DFT results

crystal  space group  case  functional  adsorption energy of whole H2O by a learned potential, which relaxed the structures [eV]
In4AsSe3  I4/mmm  (112) surface  PET-MAD  -0.45
(112̄0)-oriented Zr₃Ru₄In surface  R3̄m  -  PET-MAD  -1.01